Relaxed structures from a DFT study of H at the Σ27 (115)[1-10] symmetric tilt grain boundary in fcc Cu

They can include metastable forms and reference structures, such as a clean host or a free molecule. Learned potentials proposed many of the starting structures, and made any amorphous part.

A bicrystal and its third vector (Cu216H), relaxed in r2SCAN:
217
Lattice="7.5851 0 0 0 13.1378 -0.0009 0 -0.0018 25.0257" pbc="T T T"
Cu 2.519 7.571 0.287
Cu 5.047 7.571 0.286
Cu 7.576 7.571 0.286
Cu 1.255 2.957 0.721
Cu 3.783 2.958 0.723
Cu 6.312 2.958 0.723
Cu 1.255 5.508 1.009
Cu 3.783 5.509 1.009
Cu 6.311 5.51 1.009
Cu 2.519 10.711 0.961
Cu 5.047 10.711 0.959
Cu 7.575 10.711 0.961
Cu 1.255 12.792 1.394
Cu 3.783 12.793 1.393
Cu 6.312 12.793 1.393
Cu 1.254 8.72 2.048
Cu 3.783 8.719 2.048
Cu 6.311 8.719 2.048
Cu 2.519 1.595 2.29
Cu 5.047 1.596 2.29
Cu 7.576 1.595 2.29
Cu 2.518 4.097 2.642
Cu 5.047 4.098 2.643
Cu 7.575 4.097 2.642
Cu 2.518 6.681 3.017
Cu 5.047 6.682 3.018
Cu 7.575 6.682 3.017
Cu 1.254 10.975 3.092
Cu 3.784 10.976 3.092
Cu 6.309 10.976 3.092
Cu 1.254 0.132 3.82
Cu 3.782 0.133 3.819
Cu 6.312 0.133 3.819
Cu 1.254 2.546 4.241
Cu 3.782 2.546 4.241
Cu 6.312 2.546 4.241
Cu 2.519 9.146 4.188
Cu 5.046 9.148 4.189
Cu 7.574 9.146 4.188
Cu 1.254 4.98 4.618
Cu 3.782 4.982 4.618
Cu 6.311 4.982 4.618
Cu 2.52 11.623 5.166
Cu 5.047 11.627 5.174
Cu 7.573 11.623 5.166
Cu 1.254 7.342 5.255
Cu 3.783 7.341 5.257
Cu 6.309 7.341 5.257
Cu 2.52 0.902 5.819
Cu 5.046 0.904 5.815
Cu 7.573 0.902 5.819
Cu 5.046 3.292 6.248
Cu 2.518 3.29 6.254
Cu 7.574 3.289 6.254
Cu 1.254 9.86 6.261
Cu 3.781 9.862 6.265
Cu 6.311 9.862 6.265
Cu 2.518 5.678 6.685
Cu 5.046 5.673 6.689
Cu 7.574 5.678 6.685
Cu 1.254 12.364 7.237
Cu 2.517 8.091 7.344
Cu 5.046 8.089 7.343
Cu 7.574 8.091 7.344
Cu 3.781 12.376 7.257
Cu 6.311 12.376 7.257
Cu 1.253 1.607 7.861
Cu 3.792 1.599 7.882
Cu 6.3 1.599 7.882
Cu 1.253 4.045 8.258
Cu 3.781 4.031 8.265
Cu 6.31 4.031 8.265
Cu 2.515 10.575 8.342
Cu 5.046 10.572 8.339
Cu 7.576 10.575 8.342
Cu 1.253 6.446 8.691
Cu 3.781 6.442 8.69
Cu 6.309 6.442 8.691
Cu 1.253 8.733 9.427
Cu 3.781 8.735 9.425
Cu 6.31 8.735 9.425
Cu 2.542 12.984 9.502
Cu 5.045 13.034 9.51
Cu 7.549 12.984 9.502
H 1.253 1.15 9.707
Cu 2.537 2.5 9.877
Cu 5.045 2.475 9.871
Cu 7.553 2.5 9.877
Cu 2.516 4.981 10.221
Cu 5.045 4.977 10.221
Cu 7.574 4.98 10.221
Cu 1.253 10.966 10.499
Cu 3.781 10.981 10.49
Cu 6.309 10.981 10.49
Cu 1.252 6.911 11.124
Cu 3.782 6.913 11.122
Cu 6.307 6.913 11.122
Cu 3.792 1.076 11.53
Cu 6.298 1.076 11.53
Cu 1.253 1.094 11.563
Cu 2.518 8.984 11.567
Cu 5.045 8.992 11.561
Cu 7.572 8.984 11.567
Cu 1.252 3.647 11.814
Cu 3.779 3.624 11.799
Cu 6.31 3.624 11.799
Cu 5.045 12.146 12.241
Cu 2.517 12.15 12.241
Cu 7.573 12.15 12.241
Cu 2.519 5.585 12.81
Cu 5.045 5.573 12.804
Cu 7.571 5.585 12.81
Cu 1.252 10.19 13.238
Cu 3.78 10.19 13.239
Cu 6.309 10.19 13.239
Cu 2.517 2.437 13.484
Cu 5.045 2.444 13.491
Cu 7.572 2.437 13.484
Cu 1.253 7.64 13.53
Cu 3.784 7.639 13.529
Cu 6.307 7.639 13.529
Cu 1.252 0.353 13.926
Cu 3.782 0.356 13.921
Cu 6.307 0.356 13.921
Cu 1.253 4.429 14.566
Cu 3.78 4.429 14.568
Cu 6.311 4.429 14.568
Cu 2.517 11.55 14.812
Cu 7.573 11.55 14.812
Cu 5.045 11.55 14.811
Cu 2.517 9.052 15.161
Cu 5.045 9.053 15.162
Cu 7.573 9.052 15.161
Cu 2.517 6.468 15.535
Cu 5.045 6.466 15.534
Cu 7.574 6.468 15.535
Cu 1.253 2.172 15.62
Cu 3.779 2.171 15.62
Cu 6.311 2.171 15.62
Cu 1.253 13.011 16.346
Cu 3.781 13.011 16.346
Cu 6.31 13.011 16.346
Cu 2.517 4.004 16.706
Cu 5.046 4.003 16.705
Cu 7.574 4.004 16.706
Cu 1.253 10.601 16.765
Cu 3.781 10.602 16.765
Cu 6.31 10.602 16.765
Cu 1.253 8.169 17.136
Cu 3.782 8.168 17.135
Cu 6.31 8.168 17.135
Cu 2.517 1.517 17.698
Cu 5.045 1.517 17.695
Cu 7.574 1.517 17.698
Cu 1.253 5.81 17.77
Cu 3.782 5.809 17.771
Cu 6.31 5.809 17.771
Cu 2.517 12.241 18.347
Cu 5.046 12.241 18.347
Cu 7.574 12.241 18.347
Cu 1.253 3.288 18.775
Cu 3.782 3.288 18.776
Cu 6.31 3.288 18.776
Cu 2.518 9.857 18.774
Cu 5.046 9.857 18.775
Cu 7.574 9.857 18.774
Cu 2.518 7.473 19.204
Cu 5.046 7.473 19.203
Cu 7.575 7.473 19.204
Cu 1.253 0.768 19.781
Cu 3.782 0.768 19.78
Cu 6.31 0.768 19.78
Cu 2.518 5.059 19.854
Cu 5.046 5.059 19.853
Cu 7.575 5.059 19.854
Cu 1.254 11.547 20.415
Cu 3.782 11.547 20.415
Cu 6.311 11.547 20.415
Cu 2.518 2.575 20.846
Cu 5.046 2.574 20.847
Cu 7.575 2.575 20.846
Cu 1.254 9.113 20.784
Cu 3.783 9.112 20.784
Cu 6.311 9.112 20.784
Cu 1.254 6.702 21.205
Cu 3.783 6.702 21.204
Cu 6.311 6.702 21.204
Cu 1.254 4.408 21.934
Cu 3.783 4.407 21.933
Cu 6.31 4.407 21.933
Cu 2.518 0.112 22.017
Cu 5.047 0.112 22.017
Cu 7.575 0.112 22.017
Cu 2.519 10.661 22.386
Cu 5.047 10.661 22.386
Cu 7.576 10.661 22.386
Cu 2.519 8.162 22.736
Cu 5.047 8.162 22.735
Cu 7.576 8.162 22.736
Cu 1.254 2.153 22.986
Cu 3.783 2.152 22.986
Cu 6.311 2.152 22.986
Cu 1.255 6.224 23.634
Cu 3.783 6.224 23.633
Cu 6.311 6.224 23.633
Cu 1.255 12.073 24.019
Cu 3.783 12.073 24.018
Cu 6.312 12.072 24.018
Cu 2.519 4.144 24.067
Cu 5.047 4.144 24.068
Cu 7.575 4.144 24.067
Cu 1.255 9.521 24.305
Cu 3.783 9.521 24.305
Cu 6.312 9.521 24.305
Cu 2.519 0.997 24.742
Cu 5.047 0.997 24.742
Cu 7.576 0.997 24.742

A bicrystal and its third vector (Cu72H), relaxed in r2SCAN:
73
Lattice="2.5284 0 0.0001 0 13.1378 -0.0004 0.0013 -0.0008 25.0538" pbc="T T T"
Cu 2.527 7.578 0.272
Cu 1.262 2.966 0.722
Cu 1.263 5.518 1.008
Cu 2.527 10.706 0.951
Cu 1.262 12.789 1.385
Cu 1.263 8.71 2.045
Cu 2.526 1.596 2.284
Cu 2.526 4.101 2.641
Cu 2.527 6.68 3.026
Cu 1.262 10.971 3.079
Cu 1.261 0.129 3.807
Cu 1.261 2.546 4.232
Cu 2.526 9.146 4.186
Cu 1.262 4.981 4.621
Cu 2.525 11.615 5.151
Cu 1.262 7.345 5.262
Cu 2.524 0.897 5.802
Cu 2.524 3.291 6.244
Cu 1.261 9.86 6.266
Cu 2.526 5.681 6.687
Cu 1.261 12.355 7.227
Cu 2.526 8.093 7.355
Cu 1.257 1.606 7.839
Cu 1.26 4.04 8.252
Cu 2.526 10.565 8.356
Cu 1.261 6.44 8.695
Cu 1.262 8.72 9.444
Cu 2.523 12.926 9.503
H 1.258 1.136 9.717
Cu 2.522 2.515 9.884
Cu 2.526 4.973 10.222
Cu 1.261 10.938 10.534
Cu 1.262 6.893 11.134
Cu 1.257 1.098 11.601
Cu 2.527 8.957 11.592
Cu 1.261 3.645 11.826
Cu 2.526 12.145 12.267
Cu 2.527 5.581 12.831
Cu 1.263 10.18 13.254
Cu 2.527 2.447 13.51
Cu 1.263 7.631 13.554
Cu 1.263 0.354 13.951
Cu 1.264 4.434 14.593
Cu 2.529 11.542 14.83
Cu 2.528 9.051 15.182
Cu 1.264 2.171 15.643
Cu 2.528 6.466 15.565
Cu 1.265 13.008 16.364
Cu 2.529 4.002 16.729
Cu 1.265 10.6 16.784
Cu 1.265 8.167 17.157
Cu 0.001 1.514 17.715
Cu 1.266 5.808 17.795
Cu 0.001 12.24 18.365
Cu 1.265 3.285 18.798
Cu 0.001 9.857 18.794
Cu 0.001 7.473 19.225
Cu 1.266 0.769 19.797
Cu 0.001 5.057 19.876
Cu 1.266 11.548 20.432
Cu 1.265 9.113 20.802
Cu 0.001 2.574 20.869
Cu 1.266 6.703 21.225
Cu 0.001 0.115 22.029
Cu 1.265 4.409 21.956
Cu 0.002 10.665 22.402
Cu 0.001 8.166 22.753
Cu 1.265 2.151 23.009
Cu 1.266 6.226 23.652
Cu 1.265 12.08 24.034
Cu 2.529 4.146 24.09
Cu 1.266 9.529 24.318
Cu 2.529 1.005 24.771
